{"formula": "α-quartz SiO₂", "sg": "P3₂21", "case": "iron dopant on a silicon site (Fe_Si), charge -1, spin 5/2, about C2 symmetry, nucleus: O with 2 Si at 1.60 to 1.63 Å, 4.03 Å from the atom with the most spin, mean of 2 alike", "xc": "r2SCAN on HSE06 geometries", "¹⁷O NQCC [MHz]": -4.88, "Voronoi atomic spin population ρ [electrons]": 0.003}
{"formula": "alpha-Al₂O₃", "case": "chlorine–vacancy defect pair (Cl_O–Va_O), charge 0, spin 1/2, about C1 symmetry, nucleus: O with 4 Al at 1.85 to 2.05 Å, 2.95 Å from the atom with the most spin", "xc": "r2SCAN on HSE06 geometries", "¹⁷O NQCC [MHz]": 2.63, "Voronoi atomic spin population ρ [electrons]": 0.040}
{"formula": "m-HfO₂", "case": "vacancy–vacancy defect pair (Va_Hf–Va_O), charge -1, spin 1/2, on the O site with 3 Hf at a mean 2.08 Å, about C1 symmetry, nucleus: O with 2 Hf at 1.93 to 1.98 Å, 2.79 Å from the atom with the most spin", "xc": "r2SCAN on HSE06 geometries", "remark": "this charge is never the stable one", "¹⁷O NQCC [MHz]": 1.34, "Voronoi atomic spin population ρ [electrons]": 0.047}
{"formula": "wurtzite ZnO", "sg": "P63mc", "case": "vacancy of Zn, charge 0, spin 1, about Cs symmetry, nucleus: O with 4 Zn at 1.96 to 1.98 Å, 3.02 Å from the atom with the most spin, mean of 2 alike", "xc": "r2SCAN on HSE06 geometries", "¹⁷O NQCC [MHz]": -0.56, "Voronoi atomic spin population ρ [electrons]": 0.037}